Simulation summary

Calculations on tetragonal MgIr2CoC (P4/mmm) with DFT-LDA (remark: doubtful) yield a largest spin moment on one atom of 0.000 μB.
With GGA-PBEsol, we obtain for trigonal Sr2MnZnO2S2 (P3m1) a largest spin moment on one atom of 4.199 μB and a median energy of the optical transitions of 6.282 eV.
Calculations on ErVS4 (I41/amd) with GGA-PBEsol yield a largest spin moment on one atom of 2.680 μB.
Calculations on TiWCoCu (Pm) with r²SCAN (remark: doubtful) yield a largest spin moment on one atom of 1.207 μB.
Calculations on tetragonal SrMgCoGa2 (P4/mmm) with SOGGA (remark: doubtful) yield a largest spin moment on one atom of 0.087 μB.
Calculations on rhombohedral KErO2 (R-3m) with MS-B86bl yield a largest spin moment on one atom of 2.861 μB.
With r²SCAN, we obtain for rhombohedral Cu2CrSbTe4 (R-3m) ((1,1) superlattice) a largest spin moment on one atom of 3.405 μB.
With HSE03, we obtain for an ultrathin sheet of NpO2F2 (neptunyl difluoride) a largest spin moment on one atom of 1.121 μB.